Calculated properties

ωB97M-V//ωB97X-D3(BJ) run on gaseous IrCp(CO)(NCMe), name: (acetonitrile)(carbonyl)(cyclopentadienyl)iridium finished: Ir 5d contribution to the orbital occupied by the extra electron at the optimized anion geometry = 51 %, C 2p contribution to the orbital occupied by the extra electron at the optimized anion geometry = 34 %, N 2p contribution to the orbital occupied by the extra electron at the optimized anion geometry = 8 %, O 2p contribution to the orbital occupied by the extra electron at the optimized anion geometry = 5 %, √⟨r²⟩ of the excess-electron orbital at the anion's equilibrium structure = 2.0 angstrom